First-principles data

crystal & symmetry & theory & result \\
\hline
rhombohedral KLi$_6$ZrO$_6$ & No. 166 & r²SCAN & resistivity times mean free path along worst axis 37.5 ×10⁻¹⁶ Ω m²; spin polarisation of current -100 % \\
hexagonal InCr$_3$Te$_3$ & No. 176 & r²SCAN shifted to the HSE06 gap & computed onset above band gap 0.20 eV; onset of direct absorption at 10 per μm 1.38 eV; direct absorption at 589 nm 22 per μm; efficiency of an ideal solar cell 0.5 μm thick by direct absorption 24.8 % \\